- Fe8InGaAl6 (space group Fmmm): MS1 (remark: doubtful: it includes the strain energy of another functional's geometry) formation energy -0.19 eV per atom
- Sr4Mg3 (space group P6/mmm): r²SCAN lattice constant a 6.732 Å, lattice constant c 7.133 Å
- Au₂CuIn₂Sn (space group No. 115), Pb_In (4-fold site), site fraction 1/8: GGA-PBEsol substitution energy 0.50 eV
- HfB (space group No. 63): r2SCAN+SOC density of states within about 0.2 eV of the Fermi level 0.424 states/eV per atom, mean Fermi velocity 5.119 10⁵ m/s
- Na₂MgH₄S₂O₈ (space group No. 2), Se_O (site 4 of 4), site fraction 1/16: HSE06+D3(BJ) theoretical widest gap near the Fermi level 4.826 eV, theoretical gap between filled and empty levels 4.826 eV
- In₅S₇(110) surface (space group No. 12), slab thickness = 10.8 Å: rev-vdW-DF2 (remark: doubtful: it includes the strain energy of another functional's geometry) surface energy 0.50 J/m²
- Nb5Ni4P4 (space group P-1), As substituting for P, 1 in 8: r²SCAN lattice constant a 3.529 Å, lattice constant b 7.266 Å, lattice constant c 7.255 Å, mean distance from the doped site to its 3 nearest neighbours 2.295 Å, change in volume per atom 1.114 %
- LiSnBr₃(11-20) surface (space group No. 161), slab thickness = 14.4 Å: rev-vdW-DF2 electron affinity 3.95 eV